Computed values

Crystal	Symmetry	Case	experiment	Functional	Remark	Result
YZn<sub>2</sub>Ga	-	(10-10) film, roughly 7 angstroms thick, using the ordered phase's crystallographic axes, outermost yttrium atoms replaced by gadolinium	-	HSE06	-	density of states within about 0.2 eV of the Fermi level 0.370 states/eV per atom; spin polarisation near the Fermi level 21.23 %; largest spin moment on one atom 7.154 μB
MgSc<sub>2</sub>O	#160	(11-20) surface, film 6.4 angstroms in thickness	-	PBEsol	-	work function 3.13 eV
CaLaPt2Ni6B2	P6/mmm	neutral Ca-on-Pt antisite, 36-atom cell, from the pure elements	-	r2SCAN+rVV10	-	formation energy 0.95 eV
CoPd<sub>2</sub>	#12	(001) surface, film 5.9 angstroms in thickness	-	r2SCAN	doubtful: this method may have relaxed the cell to another structure than the given one	density of states within about 0.2 eV of the Fermi level 0.626 states/eV per atom; spin polarisation near the Fermi level -54.23 %; largest spin moment on one atom 2.316 μB
IrWO<sub>5</sub>	#38	-	-	vdW-DF2	-	density of states within about 0.4 eV of the Fermi level 0.273 states/eV per atom
Pt<sub>6</sub>In<sub>8</sub>Si	#148	-	-	LDA	doubtful: it includes the strain energy of another functional's geometry	formation energy -0.49 eV per atom
AgGaTe2	P21/c	-	AgGaTe2 (chalcopyrite, I-42d): band gap = 1.32 eV (298 K, direct)	HISS	-	theoretical smallest direct gap 1.659 eV
BaCaBiBr	#166	-	-	HISS	-	theoretical smallest direct gap 2.697 eV
Ir3Ge	I4/mcm	(101) surface, 6.6 Å film	-	r2SCAN+SOC	doubtful: it includes the strain energy of another functional's geometry	surface energy 2.01 J/m²
Sr<sub>3</sub>Nb<sub>4</sub>O<sub>12</sub>	#204	tantalum incorporated on the niobium sublattice (Ta<sub>Nb</sub>), 1 of 8 replaced	-	r2SCAN+SOC	-	density of states within about 0.4 eV of the Fermi level 0.180 states/eV per atom
Sr<sub>2</sub>SbBr	#141	(100) surface, film 9.7 angstroms in thickness	-	HISS+SOC	-	electron affinity 2.05 eV
B2 PdCu	-	magnesium incorporated on the copper sublattice (Mg<sub>Cu</sub>), 1 of 16 replaced	-	HSE06	doubtful	density of states within about 0.4 eV of the Fermi level 0.235 states/eV per atom
Heusler MnCo<sub>2</sub>Si	-	niobium incorporated on the silicon sublattice (Nb<sub>Si</sub>), 1 of 8 replaced	-	PET-OMat-S (machine-learned potential)	-	substitution energy 1.99 eV
delafossite copper indium oxide	-	arsenic incorporated on the oxygen sublattice (As<sub>O</sub>), 1 of 14 replaced	-	MACE-MPA-0 (machine-learned potential)	-	substitution energy 4.62 eV
Sn2TiS4Se2	C2/m	-	-	r2SCAN+D3(BJ)	-	formation energy -0.80 eV per atom
Sr<sub>2</sub>MoWO<sub>6</sub>	#12	-	-	r2SCAN	doubtful	energy of mixing from SrMoO3 and SrWO3 in the Imma structure -17.81 meV/atom